Simulation summary

rhombohedral Sr2NI (R-3m)
functional: PBEsol
remark: doubtful
orientationally averaged effective hole mass (harmonic average): 2.955 m_0

rhombohedral WCl6 (R-3), external pressure of 1.5 GPa
functional: vdW-DF-C09
orientationally averaged effective hole mass (harmonic average): 0.718 m_0

monoclinic NbTaK2O6 (Cm), under uniaxial strain of +1% in the [001] direction
functional: optB88-vdW
orientationally averaged effective hole mass (harmonic average): 1.649 m_0

orthorhombic Ga5Sb3Se3 (Pmm2)
functional: GLLB-SC
orientationally averaged effective hole mass (harmonic average): 0.206 m_0

monoclinic HgZnBa2O4 (P2/m)
functional: SCAN+rVV10
remark: doubtful
orientationally averaged effective hole mass (harmonic average): 1.357 m_0

orthorhombic SiH3Br (Cmc21)
functional: rVV10
remark: doubtful
orientationally averaged effective hole mass (harmonic average): 1.314 m_0

B2PAs (I-42d), +1.6% uniaxial strain along [001], other dimensions held
functional: GFN1-xTB (tight binding)
orientationally averaged effective hole mass (harmonic average): 0.219 m_0
strain energy: 2.899 meV atom⁻¹
longitudinal stress in uniaxial tension (+) or compression (−): 4.598 GPa

SrPb5Se6 (C2/m)
functional: r2SCAN
orientationally averaged effective hole mass (harmonic average): 0.333 m_0

MgCl2, 2D form
functional: r2SCAN
orientationally averaged effective hole mass (harmonic average): 0.979 m_0

4H-SiC, +4.5% [1-100]/[11-20] shear strain
functional: r2SCAN
orientationally averaged effective hole mass (harmonic average): 0.645 m_0
strain energy: 13.66 meV atom⁻¹
τ: 9.418 GPa
observed: unstrained SiC (4H, P63mc): hole mass = 1 m_e (density-of-states)

hexagonal TlY2CsTe4 (P-6m2)
functional: PBEsol
orientationally averaged effective hole mass (harmonic average): 0.558 m_0

trigonal Cd4Mg4S7Se (P3m1)
functional: GLLB-SC
orientationally averaged effective hole mass (harmonic average): 0.716 m_0

trigonal Bi2CN2O2 (P-3m1)
functional: mTASK
orientationally averaged effective hole mass (harmonic average): 0.996 m_0
median photon energy of the optical transitions: 6.852 eV

9R-BaSiO3, biaxial ε∥ = -0.75%, (0001) plane
functional: TM
orientationally averaged effective hole mass (harmonic average): 1.916 m_0

Kr (Fm-3m), at 4 GPa
functional: MS0
remark: doubtful
orientationally averaged effective hole mass (harmonic average): 1.266 m_0

cubic BiHgBaNa (F-43m), +1.5% (111) biaxial strain, out-of-plane dimension fixed
functional: vdW-DF-C09
remark: doubtful
orientationally averaged effective hole mass (harmonic average): 0.220 m_0

tetragonal YOBr (P4/nmm), in the unit cell of SbOBr
functional: vdW-DF2
orientationally averaged effective hole mass (harmonic average): 1.033 m_0

triclinic C18H12N4 (P-1), biaxial ε∥ = -1.5%, (001) plane
functional: r²SCAN+rVV10
remark: doubtful
orientationally averaged effective hole mass (harmonic average): 0.850 m_0

NiAs-type MgTe, biaxial ε∥ = +4.5%, (0001) plane
functional: LDA
orientationally averaged effective hole mass (harmonic average): 0.203 m_0
strain energy: 32.08 meV atom⁻¹
avg. in-plane stress (+ = tension): 4.203 GPa

rhombohedral AlAuSe2 (R-3m)
functional: HSE06
remark: doubtful
orientationally averaged effective hole mass (harmonic average): 0.479 m_0

trigonal S (P3221), +4.5% (11-20) biaxial strain, out-of-plane dimension fixed
functional: r2SCAN
orientationally averaged effective hole mass (harmonic average): 1.496 m_0

orthorhombic BaSi2 (Pnma), -1.5% biaxial strain in the (010) plane
functional: PBEsol
orientationally averaged effective hole mass (harmonic average): 0.444 m_0
strain energy: 2.695 meV atom⁻¹
avg. in-plane stress (+ = tension): -1.050 GPa

monoclinic Al2B4SbPAs4 (Cm)
functional: r2SCAN
orientationally averaged effective hole mass (harmonic average): 0.244 m_0

orthorhombic Zn6SSe2Te3 (Aem2)
functional: r2SCAN
orientationally averaged effective hole mass (harmonic average): 0.264 m_0
total energy with respect to the Pmm2-ordered phase: -0.997 meV atom⁻¹